Calculated properties

MoN (space group P63/mmc), N migration by the vacancy mechanism, path: the easiest that leads in all three directions by r2SCAN on a learned potential's paths → 3D migration barrier 3.83 eV